First-principles data

compound; symmetry; functional; result
BeCd3TeS3; R3m; PBEsol+D3; K_0 66 GPa
NiSiP; F-43m; DFT-LDA; "near-Fermi-level density of states (DOS, window half-width ≈ 0.2 eV) 0.576 states/eV per atom; average band velocity magnitude at E_F 5.336 10⁵ m/s"
FrLuS2; P6_3/mmc; HLE16; "mean electronic dielectric constant ε_∞ 4.066; directionally averaged long-wavelength refractive index 2.017; birefringence n_∥ − n_⊥ relative to the optic axis -0.078"
Al8P7As; P3m1; DFT (PBEsol); average electron effective mass 0.33 m0